Calculated properties

Within r2SCAN+DMFT on the frontier bands at 600 K, Ba$_{6}$CaLa$_{6}$LiNiO$_{36}$W$_{6}$ (P1) (bands: r2scan, kelvin: 600) is found to have an instantaneous m$_{loc}$ along one axis (DMFT, frontier bands) of 1 μB.

Within r2SCAN+DMFT on the frontier bands at 600 K, pyrochlore O$_{7}$Tm$_{2}$V$_{2}$ (bands: r2scan, kelvin: 600) (remark: 4f moments left out) is found to have an instantaneous m$_{loc}$ along one axis (DMFT, frontier bands) of 1 μB.